{"compound": "CdHgZn2S4", "space_group": "P3m1", "method": "MACE-MPA-0 (machine-learned potential)", "lowest optical phonon at the zone centre (negative if imaginary) [cm⁻¹]": 31.96}
{"compound": "NaAsTe2", "space_group": "P4/mbm", "method": "PET-MAD-S 1.6 (machine-learned potential)", "lowest optical phonon at the zone centre (negative if imaginary) [cm⁻¹]": -137.8}
{"compound": "CdI2", "system": "2D slab, biaxially strained in plane by +3%", "method": "PBEsol+D3", "lowest optical phonon at the zone centre (negative if imaginary) [cm⁻¹]": 56.77}
{"compound": "ordered Hf0.5Zr0.5O2", "space_group": "P-4m2", "system": "ε_[001] = +1%, uniaxial", "method": "PBE", "lowest optical phonon at the zone centre (negative if imaginary) [cm⁻¹]": 46.42, "mean electronic relative permittivity": 5.233, "long-wavelength refractive index (mean over directions)": 2.288, "birefringence (extraordinary less ordinary index)": -0.137}